DFT results

- trigonal NbMoSe3Te (P3m1, No. 156), biaxial ε∥ = +2%, (0001) plane: MS2 calculated electronic band gap 0.00 eV
- Mo2C (Pbcn), at 7.5 GPa: PBEsol calculated electronic band gap 0.00 eV; vs measured: Mo2C (alpha-Mo2C, orthorhombic, Pbcn) at ambient pressure: band gap 0 eV (a metal, no gap)